Q: What does GLLB-SC give for defect chalcopyrite CdGa2Se4 (+2% biaxial strain parallel to (110))?
A: The hole effective mass mh* harmonically averaged over directions is 0.394 m₀.

Q: What does r²SCAN give for Sr2LaTaO6 [Pmm2] (under 2 GPa) (remark: doubtful)?
A: The hole effective mass mh* harmonically averaged over directions is 2.889 m₀.